Computed values

hydroxylated (0001) slab of wurtzite ZnO (bridging OH: 5.6 nm⁻²), B atom (in BCl; bonded to Cl, and to 2 O of the surface) of reacted BCl3 (split into BCl (on O) and 2 × Cl (on Zn)), coverage 0.92 per nm² by r2SCAN+rVV10 (remark: the slab has an unscreened polarization field; other products may be lower) -> internuclear distance of the boron-chlorine bond 1.79 Å, smallest r(B–O) to a substrate atom 1.30 Å, d_max(B–O_surf) 1.42 Å, height above the topmost non-hydrogen atom of the adsorbate-free surface 1.3 Å